Formula  Symmetry  Method  Bulk modulus B [GPa]
tetragonal Ni4Pt5Zn  P4/mmm, tetragonal  r²SCAN  222